With rev-vdW-DF2, we obtain for the Ta_Mo defect 1.1 Å beneath the Si-terminated surface of tetragonal MoSi<sub>2</sub>(112) a height of Ta above the clean surface's top atoms of -1.03 Å, a displacement of Ta from the lattice site of 0.11 Å, a distance from Ta to the nearest Si of 2.55 Å, a Bader charge of Ta of 0.77 e and a largest displacement of a host atom of 0.10 Å.
With HSE06 on r2SCAN+rVV10 geometries, we obtain for polar orthorhombic (Pca21) HfO2 with Y on 3.12% of the cation sites and F on 1.56% of the anion sites (stress-free, one quasi-random Hf31YO63F cell, lowest unconstrained path found for polarization reversal in 32 formula units) a calculated band gap (at the transition state) of 6.1 eV.
Calculations on the aqueous cleavage of the Si-Si bond of Si(SiH3)2(OH)-SiH3 (a cluster model of silicon) by OH⁻ with N(CH3)4⁺ (3 further explicit waters, etchant at 1 mol/L, its parts already together, associative path) with LC-ωPBE-D3(BJ)/SMD//B3LYP-D4 (remark: this method missed its lab check; the change with temperature is unreliable) yield a log10 of the Eyring rate per bond in s⁻¹ (80 °C, 1 mol/L of preassociated etchant) of 4.8.
Calculations on an O atom (bonded to 1 Ga and 2 Zn at 1.84 to 1.95 Å) in gallium zinc oxide (amorphous, 1 Ga per 5 Zn) (defect-free, quenched sample 1) with LAK on r2SCAN geometries (remark: such values missed their lab check; a learned potential made the glass; the sign means little, as η is near 1) yield a quadrupole coupling C_Q of ¹⁷O of -3.69 MHz.
With TASK on r2SCAN geometries, we obtain for 4H-SiC (P63mc) doped with tin to 3.0×10²¹ cm⁻³ (6.25% of the silicon sites) (periodic array of neutral dopants, site beside 4 C (hexagonal), at the undoped r2SCAN lattice, site symmetry 3m, no spin-orbit coupling) (remark: not checked against measurements; another form is close in energy, and other methods may prefer it) a shift on doping of the lowest level into which the valence band edge splits of -0.456 eV, a spectral weight of the lowest level into which the valence band edge splits of 20 %, a shift on doping of the second-lowest level into which the valence band edge splits of 0.146 eV and a spectral weight of the second-lowest level into which the valence band edge splits of 74 %.
With DFT-r2SCAN, we obtain for W-site In in amorphous WN (mean over sites) (remark: not checked against measurements; a learned potential made the glass; only 2 sites gave a value; sites were chosen for an easy hop of the host's atom) a barrier to hop into a neighbouring W vacancy of 0.18 eV.
With PBEsol ΔSCF on r2SCAN+rVV10 geometries, we obtain for a Zn atom (in CH3Zn; bonded to C, and to 3 Rh of the surface) of reacted ZnMe2 (split into CH3Zn (on Rh) and CH3 (on Rh)) on adsorbate-free Rh (111) facet (coverage 1.01 per nm²) (remark: not checked against measurements; other products may be lower) a core-level Zn 2p3/2 binding-energy shift (relative to Zn bonded to 2 C in gaseous ZnMe2, after adding the adsorbate-free surface's work function) of -2.62 eV.
Calculations on the gas-phase dissociative ionization e⁻ + Ir(hfac)(CO)2 → Ir(hfac)(CO)⁺ + CO + 2 e⁻ (hfac: hexafluoroacetylacetonato) with B2GP-PLYP-D3(BJ)//ωB97X-D3(BJ) (remark: not checked against measurements) yield a thermochemical threshold energy at 0 K of 11.73 eV.